We ran PET-OMAD-S (machine-learned potential) on cubic ordered Hg0.25Zn0.75S in P-43m (P-42m configuration) and found that its energy relative to the P-43m order is 0.000 meV/atom. We ran vdW-DF3-opt2 on NaAu3ZrTe4 in P-42m and found that its energy relative to the P-43m order is 116.1 meV/atom. When tetragonal VNi3Se4 in P-42m is calculated with HSE06 (remark: doubtful: it includes the strain energy of another functional's geometry), the energy relative to the P-43m order is 112.3 meV/atom. We ran r2SCAN on orthorhombic NaAg3HfS4 in Imm2 and found that its energy relative to the P-43m order is 46.32 meV/atom.